Simulation summary

We ran LAK on r²SCAN geometries on an O atom (bonded to 3 Ga; 2.67 Å from the defect) at an O vacancy (charge +2; the missing O was bonded to 3 Ga; nearest metals Ga at 2.1 Å, Ga at 2.5 Å, Ga at 2.8 Å, Ga at 3.1 Å and Ga at 3.2 Å) in amorphous In-Ga oxide (In:Ga = 1:5) (remark: such values missed their lab check; a learned potential made the glass) and found that its C_Q(¹⁷O) is 5.52 MHz.
When an O atom (bonded to 2 In and 2 Zn; 3.53 Å from the defect) at an O vacancy holding one H (charge +1; as H on metal; the missing O was bonded to 4 In; nearest metals In at 2.1 Å, In at 2.2 Å, In at 2.4 Å, In at 2.8 Å and Zn at 3.7 Å) in amorphous InZnO_x (In/Zn = 2/1) is calculated with HSE06 on r²SCAN geometries (remark: such values missed their lab check; a learned potential made the glass; the structure isn't a minimum in HSE06), the C_Q(¹⁷O) is -2.21 MHz.
When an O atom (bonded to 4 Zn; 3.01 Å from the defect) at an O vacancy with one H 2.3 Å away (charge -1; as H on metal; the missing O was bonded to 1 Ga and 3 Zn; the metals nearest to the vacant site are Ga at 1.5 Å, Zn at 1.7 Å, Zn at 1.7 Å, Zn at 2.6 Å and In at 3.4 Å) in amorphous oxide with a metal composition of In:Ga:Zn = 1:3:6 is calculated with HSE06 on r²SCAN geometries (remark: such values missed their lab check; a learned potential made the glass; metals trap two of the electrons, and in HSE06 such forms are almost never as stable as charge +1), the C_Q(¹⁷O) is -1.46 MHz.
When an O atom (bonded to 3 In; 3.22 Å from the defect) at interstitial H (charge -1; as a hydroxyl; nearest metals In at 2.6 Å, In at 2.7 Å, In at 2.7 Å, In at 2.8 Å and In at 2.9 Å) in In2O3 in the amorphous phase is calculated with LAK on r²SCAN geometries (remark: such values missed their lab check; a learned potential made the glass; it may ionize in a larger cell; metals trap two of the electrons, and in HSE06 such forms are almost never as stable as charge +1; includes a lasting rearrangement of the glass), the C_Q(¹⁷O) is 3.19 MHz.
We ran r²SCAN with semicore states on an O atom (bonded to 3 In and 1 Ga at 2.03 to 2.32 Å) in amorphous InGaO_x (In/Ga = 1/1) (quenched structure 8, no defects) (remark: such values missed their lab check; a learned potential made the glass) and found that its C_Q(¹⁷O) is -3.10 MHz.
When an O atom (bonded to 2 Ga and 1 Zn; 3.50 Å from the defect) at an O vacancy holding two H (charge +2; as one H on metal and a hydroxyl; the missing O was bonded to 3 Ga; nearest metals Ga at 1.6 Å, Ga at 2.6 Å, Ga at 3.0 Å, Ga at 3.3 Å and Ga at 3.3 Å) in amorphous GaZnO_x (Ga/Zn = 5/1) is calculated with LAK on r²SCAN geometries (remark: such values missed their lab check; a learned potential made the glass), the C_Q(¹⁷O) is 3.86 MHz.
When an O atom (bonded to 2 In and 1 Ga at 1.91 to 2.16 Å) in amorphous InGaO_x (In/Ga = 1/2) (quenched structure 5, no defects) is calculated with LAK on r²SCAN geometries (remark: such values missed their lab check; a learned potential made the glass), the C_Q(¹⁷O) is 5.55 MHz.
When an O atom (bonded to 2 In and 1 Ga at 1.87 to 2.16 Å) (the lower in coupling of 2 such) in amorphous oxide with a metal composition of In:Ga:Zn = 3:1:1 (quenched structure 6, no defects) is calculated with LAK on r²SCAN geometries (remark: such values missed their lab check; a learned potential made the glass), the C_Q(¹⁷O) is 2.48 MHz.